Simulation summary

[r2SCAN+rVV10] TlBiZn₂Cl₈ (space group #148): calculated direct gap Eg^dir = 3.72 eV, calculated SOC-corrected band gap = 2.72 eV
[r2SCAN+rVV10] Er₄Po₃S₄ (space group #12): ΔHf = -1.88 eV per atom